Computed values

Calculations on Ag6BaO8Cl (space group #225) with DFT (r2SCAN) yield a net magnetization of 0.00 μB per atom.
With hybrid DFT (HSE06), we obtain for Sr3SiO (space group #167) a net magnetization of 0.00 μB per atom.
With r2SCAN+rVV10, we obtain for NiLaN (space group #131) a net magnetization of 0.00 μB per atom.
With DFT (r2SCAN), we obtain for PbSr2O3 (space group #164) a net magnetization of 0.00 μB per atom.
With r2SCAN+rVV10, we obtain for Ti5AlC3H (space group #156) a net magnetization of 0.00 μB per atom.
Calculations on Cs2Te2 (space group Immm) with r2SCAN+rVV10 yield a net magnetization of 0.00 μB per atom.
With DFT (r2SCAN), we obtain for CsSbF6 (cesium hexafluoroantimonate) (space group #166) a net magnetization of 0.00 μB per atom.
With DFT (r2SCAN), we obtain for CaCrO4 (space group I41/a) a net magnetization of 0.00 μB per atom.
With DFT (r2SCAN), we obtain for PtPdBa2 (space group #51) a net magnetization of 0.00 μB per atom.
Calculations on Ca4N2IBr (space group R-3m) with DFT (r2SCAN) yield a net magnetization of 0.00 μB per atom.
With DFT (r2SCAN), we obtain for Al2YB2 (space group #139) a net magnetization of 0.00 μB per atom.
With DFT (r2SCAN), we obtain for LuCs3F6 (space group #225) a net magnetization of 0.00 μB per atom.
Calculations on ZnMgO2 (space group #187) with hybrid DFT (HSE06) yield a net magnetization of 0.00 μB per atom.
Calculations on KCl3 (potassium trichloride) (space group #123) with r2SCAN+rVV10 yield a net magnetization of 0.00 μB per atom.
With DFT (r2SCAN), we obtain for W2SiP (space group #187) a net magnetization of 0.00 μB per atom.
With DFT (r2SCAN), we obtain for Pd2Ca2Ge (space group #127) a net magnetization of 0.00 μB per atom.
Calculations on SnNb2O6 (tin niobate) (space group #162) with r2SCAN+rVV10 yield a net magnetization of 0.00 μB per atom.
With r2SCAN+rVV10, we obtain for WSe2 (space group P-6m2) a net magnetization of 0.00 μB per atom.
With DFT (PBEsol), we obtain for AlLaSi2 (space group #164) a net magnetization of 0.00 μB per atom.
With r2SCAN+rVV10, we obtain for Bi2Pd2Sr (space group #11) a net magnetization of 0.00 μB per atom.
Calculations on InCu3Pd4 (space group #129) with DFT (r2SCAN) yield a net magnetization of 0.00 μB per atom.
With HSE06+D3, we obtain for CrTlS2 (space group #160) a net magnetization of 0.75 μB per atom. When CrTlS2 (phase not stated) is measured, the saturation moment per atom is 0.497 μB (powder, 3 K).
With DFT (r2SCAN), we obtain for Pd3Se8 (space group R-3) a net magnetization of 0.00 μB per atom.
Calculations on Cu5Li9Si5 (space group #160) with DFT (r2SCAN) yield a net magnetization of 0.00 μB per atom.